First-principles data

Crystal & Symmetry & Theory & ΔE$_{f}$ [eV per atom] \\
\hline
PrNi$_{4}$Cd & F$\bar{4}$3m, #216 & r2SCAN & -0.23 \\